[B1WC] sulphur dioxide (Aea2), ε_[010] = +2%, uniaxial: calculated smallest direct gap = 4.994 eV
[WC] Pt3Pd9Hf2Sc2 (C2/m): density of states within about 0.4 eV of the Fermi level = 0.483 states/eV per atom
[HSE06] AlCdAsTe (R3m): calculated band gap = 0.95 eV
[PBEsol] Ga3Sb2 (R-3m): density = 6.722 g/cm³, mean distance to the nearest neighbour = 2.757 Å, lattice constant a = 4.084 Å, lattice constant c = 23.23 Å, mean distance from the Sb site to its 6 nearest neighbours = 2.957 Å
[SG4] Cs2UO4 (Cmmm), +3% uniaxial strain along [100]: volume = 26.7 Å³/atom
[HSE06+D3(BJ)] C12H14N4O6Hg (P-1): mean electron effective mass = 1.53 m_e
[r²SCAN] In4AgNi3 (P4/mmm), 33% unlike-species pairs, P4/mmm ordering: density of states within about 0.4 eV of the Fermi level = 0.403 states/eV per atom, energy relative to the Im-3m order = -31.09 meV/atom
[rVV10] ZrSeTe (C2/m): density of states within about 0.2 eV of the Fermi level = 0.188 states/eV per atom, shear modulus (Hill average) = 19.91 GPa, Young's modulus (Hill average) = 48.90 GPa, Poisson's ratio (Hill average) = 0.228, longitudinal speed of sound in a polycrystal = 3.157 km/s, transverse speed of sound in a polycrystal = 1.874 km/s
[PBEsol] In3GaNAs3 (R3m): density of states within about 0.2 eV of the Fermi level = 0.135 states/eV per atom
[MACE-MPA-0 (machine-learned potential)] Co2Ir3Mo (C2/m): formation energy = 0.01 eV/atom
[vdW-DF-C09] PbPdF6 (R-3m) (remark: doubtful): hole mass (harmonic mean over directions) = 2.357 m_e
[r2SCAN+D3(BJ)] Pt5SSe8Te (P3m1), biaxial ε∥ = -1%, (0001) plane: lattice constant a = 3.707 Å, density = 9.257 g/cm³, mean distance to the nearest neighbour = 2.509 Å, shortest distance from Te to its first shell of neighbours = 2.616 Å, longest distance from Te to its first shell of neighbours = 2.616 Å, strain normal to the (0001) plane = 2.414 %